## (001) silicon with HfO$_2$ over an interlayer of SiO$_2$, added Sb atom (bonded to 1 O at 2.01 Å and 2 Si at 2.54 to 2.56 Å; 0.3 Å into the Si from the Si/SiO2 interface at the channel's upper face) at a Si dangling bond (backed by two Si and one O) with Sb in place of the Si (charge 0; 0.3 Å into the Si from the Si/SiO2 interface at the channel's upper face) in a stack
PBEsol ΔSCF on HSE06 geometries results
remark: atoms' shifts narrowly missed their lab check; one small model of the interface
difference of the Sb 3d binding energy from that of gaseous SbH3 (the solid's counted from the valence band maximum of Si, and the gas's from the vacuum level): -7.05 eV